Simulation summary

| Formula | System | Theory | Largest C-N bond length inside the adsorbate [angstrom] |
|---|---|---|---|
| Al(Me-amd)(C2H5) adsorbed on Al/Cu-terminated θ-CuAl2(101) | Me-amd: N,N'-dimethylacetamidinate | rev-vdW-DF2 | 1.48 |